Relaxed structures from a DFT study of interstitial O near the interface of SiO2 on the polar faces of GaN

They can include metastable forms and reference structures, such as a clean host or a free molecule. Learned potentials proposed many of the starting structures, and made any amorphous part.

A periodic cell (Ga158H12N150O147Si66), relaxed in HSE06:
533
Lattice="11.0371 11.4701 0 -11.9201 11.4701 0 0.483 -0.349 25.1699" pbc="T T T"
N -9.173 8.859 0.44
N 2.306 8.86 0.442
N -3.018 7.218 0.515
N -3.459 18.698 0.46
N -6.882 11.126 0.616
N 4.597 11.126 0.609
N -2.509 15.634 0.625
N -2.094 4.201 0.707
N 3.231 5.742 0.705
N 0.124 6.493 0.726
N -6.067 8.023 0.698
N 5.397 8.021 0.656
N -5.703 16.346 0.677
N 2.785 17.208 0.714
N -0.307 17.944 0.676
N -0.766 9.575 0.834
N 7.725 10.4 0.811
N -10.025 11.945 0.85
N 5.808 16.364 0.752
N -1.201 21.079 0.777
N -1.162 1.208 0.904
N 1.014 3.483 0.856
N -3.758 10.365 0.857
N 1.451 11.94 0.859
N -1.608 12.67 0.903
N -4.721 13.41 0.903
N 6.756 13.416 0.903
N 0.571 14.947 0.856
N -7.808 14.199 0.968
N 3.671 14.201 0.975
Ga -3.916 16.859 1.105
Ga -1.621 19.24 1.138
Ga 7.168 8.604 1.228
Ga -7.404 9.36 1.225
Ga 4.073 9.36 1.218
Ga -3.464 5.447 1.27
Ga 1.889 7.07 1.265
Ga -1.221 7.748 1.26
Ga -4.279 8.558 1.331
Ga -10.443 10.105 1.313
Ga 1.031 10.098 1.323
Ga -0.804 16.218 1.349
Ga 1.443 18.538 1.257
Ga -2.499 2.448 1.439
Ga 2.77 4.008 1.436
Ga -0.352 4.753 1.369
Ga 5.008 6.209 1.356
Ga -5.16 11.598 1.395
Ga 6.315 11.607 1.389
Ga -8.198 12.365 1.361
Ga 3.279 12.363 1.361
Ga -2.939 13.918 1.436
Ga 2.322 15.474 1.44
Ga 4.556 17.683 1.375
Ga 0.568 1.717 1.5
Ga -2.023 10.902 1.497
Ga 9.456 10.908 1.482
Ga 0.12 13.183 1.502
Ga -6.039 14.675 1.523
Ga 5.437 14.672 1.532
N -3.878 16.892 3.049
N -1.623 19.283 3.134
N 1.908 7.053 3.249
N -1.225 7.783 3.248
N 7.169 8.589 3.176
N -7.39 9.327 3.224
N 4.101 9.322 3.221
N 1.449 18.525 3.244
N -0.33 4.734 3.324
N -3.421 5.505 3.259
N 5.007 6.266 3.304
N -4.289 8.544 3.283
N -10.457 10.082 3.275
N 1.026 10.077 3.284
N 6.311 11.604 3.347
N -8.24 12.372 3.337
N 3.237 12.368 3.339
N -0.79 16.212 3.313
N 4.539 17.735 3.315
N 0.583 1.689 3.42
N -2.527 2.448 3.39
N 2.772 3.991 3.369
N -2.06 10.855 3.42
N 9.417 10.856 3.407
N -5.169 11.601 3.352
N 0.138 13.159 3.422
N -2.966 13.923 3.389
N -6.048 14.68 3.437
N 5.423 14.673 3.443
N 2.317 15.458 3.373
Ga -3.412 18.723 3.448
Ga 3.234 5.782 3.947
Ga 0.127 6.532 3.903
Ga -2.971 7.27 3.938
Ga -6.067 8.058 3.923
Ga 5.44 8.056 3.916
Ga -9.134 8.823 3.927
Ga 2.356 8.822 3.929
Ga -0.735 9.549 3.947
Ga 2.767 17.251 3.946
Ga -0.34 18.01 3.891
Ga -1.179 21.021 3.932
Ga -1.19 1.18 4.023
Ga 1.005 3.486 3.997
Ga -2.103 4.251 3.964
Ga -5.166 5.009 3.981
Ga -3.842 10.324 3.972
Ga 7.637 10.323 3.961
Ga -6.935 11.088 3.963
Ga 4.545 11.086 3.961
Ga -10.007 11.858 3.964
Ga 1.468 11.857 3.966
Ga -1.636 12.653 4.025
Ga -4.729 13.385 4.009
Ga 6.748 13.383 4.011
Ga -7.829 14.164 4.001
Ga 3.637 14.16 4.005
Ga 0.544 14.96 3.996
Ga -2.573 15.747 3.955
Ga -5.563 16.492 3.976
O -3.611 18.167 5.147
N 1 3.468 5.928
N -2.107 4.249 5.914
N -5.176 5.009 5.927
N 3.24 5.77 5.895
N 0.132 6.525 5.876
N -2.972 7.279 5.9
N -6.055 8.053 5.895
N 5.445 8.057 5.899
N -9.133 8.83 5.892
N 2.354 8.831 5.892
N -0.728 9.556 5.899
N -3.843 10.322 5.927
N 7.629 10.336 5.923
N -6.936 11.089 5.926
N 4.546 11.093 5.927
N -10.026 11.858 5.917
N 1.452 11.856 5.92
N -4.748 13.381 5.948
N 6.731 13.398 5.946
N 0.545 14.944 5.929
N -2.56 15.696 5.926
N -5.623 16.448 5.943
N 2.781 17.238 5.893
N -0.333 18.007 5.873
N -1.167 21.037 5.893
N -1.633 12.627 5.971
N 9.843 12.635 5.97
N -7.85 14.16 5.952
N 3.631 14.169 5.954
N -3.4 18.812 6.405
Ga -0.329 4.736 6.528
Ga 1.912 7.04 6.503
Ga -1.205 7.791 6.534
Ga -2.062 10.815 6.544
Ga 9.412 10.82 6.55
Ga -2.979 13.907 6.543
Ga 8.499 13.927 6.537
Ga -0.791 16.209 6.536
Ga 1.459 18.509 6.503
Ga 0.594 1.678 6.564
Ga 2.754 4 6.554
Ga -3.426 5.512 6.59
Ga 5 6.27 6.579
Ga -4.291 8.547 6.567
Ga -7.369 9.311 6.571
Ga 4.112 9.311 6.572
Ga -10.459 10.093 6.572
Ga 1.017 10.083 6.571
Ga -5.165 11.596 6.567
Ga 6.312 11.616 6.568
Ga -8.271 12.364 6.554
Ga 3.208 12.366 6.554
Ga 0.15 13.148 6.564
Ga -6.075 14.673 6.562
Ga 5.413 14.695 6.554
Ga 2.301 15.469 6.553
Ga 4.538 17.745 6.569
Ga -1.573 19.302 6.636
Ga 7.133 8.623 6.682
Ga -3.896 16.878 6.706
N 1.929 7.044 8.431
N 1.482 18.512 8.433
N 0.606 1.668 8.521
N 2.719 4.009 8.496
N -0.338 4.714 8.471
N 4.995 6.27 8.549
N -1.216 7.794 8.488
N -4.282 8.552 8.532
N -7.354 9.311 8.547
N 1.015 10.089 8.547
N -2.044 10.803 8.494
N 9.432 10.808 8.503
N -5.157 11.602 8.524
N 6.324 11.612 8.527
N -8.279 12.367 8.506
N 3.202 12.368 8.506
N 0.164 13.137 8.522
N -2.999 13.913 8.474
N 8.48 13.923 8.465
N -6.083 14.688 8.513
N 5.401 14.7 8.501
N 2.273 15.479 8.494
N -0.787 16.186 8.485
N 4.546 17.741 8.531
N -3.447 5.507 8.553
N 7.176 8.585 8.628
N 4.126 9.311 8.55
N -1.631 19.282 8.576
N 0.573 21.564 8.551
N -3.903 16.933 8.66
Ga 0.16 6.518 8.997
Ga -1.651 12.633 9.016
Ga 9.827 12.643 9.015
Ga -0.274 17.98 9.036
Ga -2.106 4.22 9.125
Ga 2.332 8.795 9.139
Ga -6.934 11.129 9.121
Ga 4.548 11.129 9.125
Ga -4.758 13.411 9.136
Ga 6.72 13.421 9.129
Ga -7.875 14.192 9.065
Ga 3.607 14.197 9.056
Ga 1.888 20.263 9.139
Ga 0.976 3.46 9.181
Ga 3.215 5.771 9.178
Ga -2.967 7.281 9.194
Ga -6.018 8.022 9.201
Ga 5.445 8.021 9.246
Ga -0.73 9.539 9.203
Ga -3.805 10.336 9.163
Ga 7.676 10.361 9.209
Ga -10.013 11.866 9.225
Ga 1.465 11.863 9.221
Ga 0.532 14.928 9.185
Ga -2.54 15.666 9.174
Ga 5.822 16.455 9.237
Ga 2.773 17.241 9.174
Ga -3.415 18.744 9.214
Ga -1.166 21.029 9.246
Ga -5.677 16.436 9.286
N 0.22 6.518 10.862
N -1.686 12.647 10.893
N 9.794 12.653 10.892
N -7.936 14.224 10.949
N 3.546 14.227 10.94
N -0.212 17.979 10.897
N -2.123 4.205 11.062
N 3.225 5.763 11.102
N 2.371 8.8 11.087
N -3.737 10.364 11.11
N 7.746 10.38 11.149
N -6.946 11.147 11.105
N 4.535 11.149 11.108
N -4.797 13.422 11.084
N 6.682 13.427 11.077
N -2.554 15.661 11.105
N 2.787 17.234 11.097
N 1.93 20.268 11.087
N 0.896 3.43 11.204
N -2.97 7.268 11.171
N -5.995 8.049 11.22
N -0.688 9.482 11.243
N 0.459 14.893 11.208
N 5.775 16.426 11.25
N -3.412 18.737 11.201
N 5.473 8.049 11.258
N -9.992 11.875 11.283
N 1.488 11.872 11.279
N -5.715 16.416 11.29
N -1.128 20.962 11.274
Ga -7.352 9.337 11.462
Ga 4.121 9.343 11.485
Ga -0.377 4.842 11.599
Ga -0.81 16.303 11.633
Ga 0.436 1.576 11.695
Ga -1.132 7.593 11.661
Ga -1.939 10.902 11.673
Ga 9.542 10.915 11.7
Ga -5.121 11.624 11.694
Ga 6.353 11.637 11.712
Ga -8.176 12.512 11.73
Ga 3.304 12.517 11.724
Ga -0.005 13.039 11.693
Ga -2.999 13.872 11.676
Ga 8.48 13.885 11.656
Ga -6.206 14.579 11.738
Ga 5.276 14.59 11.717
Ga -1.571 19.063 11.676
Ga 2.714 3.996 11.786
Ga -3.459 5.448 11.765
Ga 1.891 6.999 11.776
Ga 2.276 15.466 11.781
Ga -3.902 16.912 11.785
Ga 1.46 18.468 11.79
Ga -4.209 8.618 11.878
Ga 7.269 8.62 11.9
Ga 1.093 10.031 11.916
Ga 0.658 21.503 11.923
Ga 4.903 6.263 11.983
Ga 4.471 17.736 11.956
O -0.854 6.041 13.052
O -1.287 17.504 13.077
O -0.96 11.791 13.178
O 10.518 11.817 13.188
O -7.05 13.518 13.211
O 4.436 13.528 13.2
H 2.72 3.93 13.316
H 1.669 6.94 13.29
H 2.286 15.406 13.311
H 1.256 18.411 13.305
O -5.266 11.315 13.436
O -2.974 13.449 13.435
O 8.5 13.47 13.42
O 6.186 11.318 13.45
O -3.292 5.304 13.555
O -3.733 16.766 13.574
O -4.08 8.946 13.669
O 7.385 8.953 13.691
O -9.992 9.764 13.664
O 1.481 9.767 13.66
O 4.773 6.378 13.804
O 4.338 17.853 13.781
Si -1.876 5.58 14.242
Si 9.377 12.411 14.249
Si -2.088 12.388 14.251
Si -2.315 17.04 14.257
Si -4.402 10.362 14.393
Si 7.062 10.372 14.404
O -2.973 11.113 14.741
O 8.491 11.133 14.731
Si -6.974 13.89 14.815
Si 4.507 13.894 14.805
O 3.132 8.064 14.94
O -5.873 15.098 14.887
O 5.609 15.1 14.887
O 2.709 19.536 14.938
O -1.336 4.257 14.971
Si -9.092 9.487 14.952
Si 2.374 9.489 14.955
O -7.925 10.624 14.967
O 3.545 10.621 14.975
O -1.78 15.712 14.98
Si 3.908 6.662 15.135
Si 3.481 18.131 15.121
O 2.798 5.474 15.325
O -1.866 6.825 15.276
O -8.422 14.378 15.338
O 3.056 14.379 15.32
O 2.368 16.945 15.315
O -2.308 18.287 15.287
O -0.912 1.686 15.469
O -1.33 13.14 15.463
O 0.972 3.488 15.692
O -5.368 10.245 15.701
O 6.104 10.257 15.719
O -6.504 12.662 15.739
O 4.966 12.667 15.736
O 0.534 14.964 15.698
Si -0.596 3.205 15.941
Si 2.479 4.013 15.936
Si -1.031 14.662 15.943
Si 2.045 15.485 15.929
O -4.11 5.825 16.036
Si -6.735 11.072 15.975
Si 4.731 11.08 15.983
O -4.568 17.305 16.039
Si -5.154 15.777 16.173
Si 6.332 15.771 16.174
O 1.509 9.578 16.302
O 1.08 21.046 16.299
Si -2.965 6.93 16.443
Si -3.416 18.403 16.443
O -6.696 6.757 16.534
O 4.765 6.766 16.548
O -3.3 8.504 16.672
O 8.178 8.509 16.668
O -4.024 14.766 16.714
O 7.459 14.755 16.712
O -1.433 21.328 16.846
O -0.997 9.859 16.861
O -6.306 15.9 17.31
O 5.186 15.898 17.314
O -1.136 3.344 17.479
O 2.612 4.108 17.52
Si -2.472 9.638 17.498
Si 0.475 9.587 17.512
Si 9.013 9.642 17.487
O -7.229 10.793 17.487
O 4.232 10.81 17.495
O -1.579 14.797 17.479
O 2.195 15.575 17.511
Si 0.038 21.054 17.5
O -3.384 10.958 17.691
O 8.105 10.965 17.683
Si 5.258 5.919 17.862
O -2.368 6.45 17.866
Si 4.828 17.39 17.856
O -2.82 17.921 17.866
Si -2.664 3.194 18.054
Si -3.109 14.662 18.053
O 0.52 8.162 18.301
O 0.081 19.627 18.285
O -10.592 10.784 18.525
O 0.884 10.791 18.532
O -4.879 6.419 18.686
O 6.589 6.412 18.692
O -3.362 13.278 18.826
O 8.125 13.28 18.828
Si 2.736 4.855 18.925
O 4.054 5.803 18.926
Si 2.306 16.325 18.916
O 3.622 17.277 18.919
O -2.108 9.194 19.017
O 9.38 9.197 19.005
Si -7.046 11.281 19.017
Si 4.434 11.286 19.028
Si -3.92 11.776 18.998
Si 7.563 11.778 18.992
O -3.128 4.351 19.098
Si -3.348 5.958 19.062
O -3.567 15.82 19.101
Si -3.797 17.425 19.06
O 1.449 5.794 19.209
O -5.507 11.733 19.162
O 5.976 11.732 19.153
O 1.016 17.261 19.188
O -7.936 12.616 19.262
O 3.551 12.621 19.294
Si 0.983 7.294 19.593
Si 0.547 18.759 19.574
O 2.892 3.641 19.957
O -7.463 10.039 19.997
O 4.02 10.039 20.005
O 2.452 15.116 19.954
Si -10.734 11.319 20.053
Si 0.743 11.324 20.061
O 2.262 8.037 20.237
O 1.822 19.503 20.225
O 1.644 1.384 20.273
O -3.333 11.077 20.342
O 8.146 11.073 20.335
O 1.201 12.86 20.284
Si -8.799 13.553 20.273
Si 2.678 13.561 20.292
Si -2.053 10.102 20.364
Si 9.431 10.105 20.352
O -3.328 18.091 20.444
O -2.882 6.615 20.452
O -0.79 11.095 20.494
O 10.688 11.105 20.481
O -0.255 7.137 20.647
O -0.692 18.597 20.626
Si -8.616 9.361 20.927
Si 2.863 9.366 20.934
O -9.81 10.443 21.039
O 1.673 10.452 21.044
Si -1.718 7.363 21.293
Si -2.152 18.834 21.269
O -2.011 8.946 21.476
O -2.435 20.418 21.46
O -7.964 13.636 21.648
O 3.502 13.666 21.675
O -6.571 11.496 22.343
O 4.899 11.524 22.341
O -8.236 8.916 22.448
O 3.237 8.926 22.458
O -1.831 6.761 22.818
Si -7.094 12.935 22.791
Si 4.382 12.96 22.809
O -2.269 18.24 22.795
O -5.755 8.965 23.425
O 5.716 8.972 23.4
O 4.92 4.493 23.452
O -0.419 4.615 23.549
O 1.133 7.651 23.523
O -5.886 13.707 23.548
O -2.1 13.69 23.534
O 4.507 15.98 23.489
O -0.86 16.078 23.468
O 1.914 16.499 23.544
O 0.702 19.11 23.513
O -1.685 2.252 23.619
O -3.109 4.429 23.648
O 2.329 5.039 23.565
O 6.976 6.588 23.622
O 5.59 13.727 23.577
O -3.555 15.856 23.615
O 1.133 1.185 23.739
O -4.506 6.571 23.665
O 0.687 12.653 23.749
O 4.265 6.916 23.785
O -3.168 8.64 23.843
Si 2.301 8.702 23.782
O 8.308 8.674 23.807
O -1.565 10.645 23.847
Ga -5.87 10.705 23.791
Ga 5.599 10.711 23.777
O 9.909 10.685 23.798
O -4.126 11.226 23.824
O 7.338 11.25 23.783
O 3.83 18.397 23.818
Si 1.868 20.165 23.775
Ga 0.775 5.904 23.935
Si -2.952 7.056 23.945
O -9.803 10.2 23.872
O 1.666 10.204 23.882
O -8.216 12.51 23.947
Ga -5.329 15.461 23.918
Ga 0.347 17.347 23.888
Si -3.397 18.56 23.901
O 3.26 12.515 23.962
Si -2.105 15.221 23.977
Ga 6.17 15.484 23.969
Ga -0.613 0.916 24.098
Si -1.681 3.787 24.054
Si 3.782 5.383 24.074
Si -5.741 7.565 24.099
Si 5.724 7.564 24.059
Ga -1.06 12.359 24.096
Si 3.351 16.86 24.087
Si 8.445 10.209 24.216
Si -3.032 10.17 24.26
Si -9.595 11.749 24.262
Si 1.881 11.75 24.271
H -0.764 20.895 24.938
H 1.508 3.081 25.004
H -0.34 9.348 24.99
H -4.269 13.022 25.05
H 7.208 13.032 25.049
H 1.067 14.536 25.005
H -7.247 13.863 25.124
H 4.234 13.867 25.131
